DFT results

When the reaction [C7H17NO2Si]H* + MoCl5 → [C7H17NO2Si]MoCl4* + HCl at a full inhibitor layer of (3-aminopropyl)triethoxysilane (bound by APTES + H* → SiC7H18NO2* + C2H6O; 1.4 per nm²), less one molecule per cell, on amorphous SiO2 with 4.1 OH/nm² (1.45 nm² supercell, gas pressure 10 Pa) is calculated with transition-state theory on rev-vdW-DF2//r2SCAN+rVV10 (remark: not checked against measurements; an unconfirmed saddle; one patch of a glass that a learned potential made; the separated products may be too high; the slab has a lower form; with estimated vibrations), the log10(r_net / s⁻¹) per site at 250 °C, competing reactions neglected is -2.5, the log10(r_net / s⁻¹) per site at 400 °C, competing reactions neglected is -2.1 and the log10(r_net / s⁻¹) per site at 550 °C, competing reactions neglected is -1.9.
We ran transition-state theory on optB88-vdW//r2SCAN+rVV10 on the reaction N-H* + SnCl4 → N-SnCl3* + HCl on non-crystalline Si3N4 with 4.3 surface NH2 and 4.3 surface NH per square nanometer (1.16 nm² supercell, gas pressure 10 Pa) (remark: r2SCAN+rVV10 missed its lab check on sticking probabilities; its edge-sharing tetrahedra may be unusually reactive; one patch of a glass that a learned potential made; the saddle may be that of another motion; the slab has a lower form) and found that its log10(r_net / s⁻¹) per site at 150 °C, competing reactions neglected is 3.1, its log10(r_net / s⁻¹) per site at 250 °C, competing reactions neglected is 4.1, its log10(r_net / s⁻¹) per site at 350 °C, competing reactions neglected is 4.1 and its log10(r_net / s⁻¹) per site at 450 °C, competing reactions neglected is 3.9.